DFT results

monoclinic Cr1 Te4 V1 (#12) by r2SCAN+rVV10 → exfoliation energy 25.7 meV/Å², exfoliation energy 106 meV/atom, layer states at Fermi level 0.41 per eV per atom, layer work function 5.24 eV, layer net moment 3.72 μB per formula unit
monoclinic Al4 P6 S18 (#5), (001) surface plane, terminated by 9 S, with 3 P beneath, from the bulk band edges by hybrid DFT (HSE06) → ionization potential 6.87 eV
CuGaSeS (Cc), (11-1) surface, ending in Cu over S, from the bulk band edges by hybrid DFT (HSE06) → ionization potential 5.80 eV
rhombohedral In1 O3 Sc1 (#148), nitrogen atom occupying an oxygen lattice site, in the growth that favours it most by r2SCAN with HSE06 band edges (remark: further charges may be stable) → formation energy with Fermi level in mid gap 3.01 eV
tetragonal Cd1 Mg2 S4 Zn1 (#121), vacancy on the zinc sublattice, in the growth that favours it most by r2SCAN with HSE06 band edges (remark: further charges may be stable) → formation energy with Fermi level at valence band top (charge +4) 1.43 eV, formation energy with Fermi level at valence band top (charge +3) 1.19 eV, formation energy with Fermi level at valence band top (charge +2) 1.21 eV, formation energy with Fermi level at valence band top (charge 0) 2.85 eV, formation energy with Fermi level at valence band top (charge -1) 3.82 eV, formation energy with Fermi level at valence band top (charge -2) 5.77 eV
bixbyite In2O3 (Ia-3), S on O's site by r2SCAN with HSE06 band edges (remark: further charges may be stable) → transition level below conduction band (+4/+2) 1.52 eV, transition level above valence band (+2/0) 1.46 eV, transition level below conduction band (+2/0) 1.13 eV
triclinic K4 O4 Sn1 (#2), vacancy on the oxygen sublattice, site 2i at 0.03 0.8 0.88, in the growth that favours it most by r2SCAN with HSE06 band edges (remark: further charges may be stable) → formation energy with Fermi level at valence band top (charge +2) -3.99 eV, formation energy with Fermi level at valence band top (charge +1) -1.66 eV, formation energy with Fermi level at valence band top (charge 0) 0.49 eV
ZrNiSi (Pnma), (001) surface, ending in Zr over Si by DFT (r2SCAN) → outer atoms move out from slab middle (Zr) -0.12 Å
orthorhombic Be1 O3 Zn2 (#44), vacancy on the zinc sublattice by r2SCAN with HSE06 band edges → unpaired electrons (charge -1) 1, unpaired electrons (charge -2) 0.00
B-Ta2O5 (C2/c), H on O's site, site 8f at 0.11 0.45 0.97 by r2SCAN with HSE06 band edges (remark: further charges may be stable) → emission width at 300 K (hole capture at charge 0) 0.58 eV
monoclinic As3 S6 Sc1 (#11), (001) surface plane, terminated by S (out of AsS2), with AsS (out of AsS2) and As beneath, from the bulk band edges by hybrid DFT (HSE06) → electron affinity 4.64 eV
monoclinic As1 Sb1 Sn1 Zn1 (#9), carbon atom occupying an arsenic lattice site, in the growth that favours it most by r2SCAN+rVV10 with HSE06 band edges → formation energy with Fermi level at valence band top (charge 0) 2.52 eV, formation energy with Fermi level at valence band top (charge -1) 2.53 eV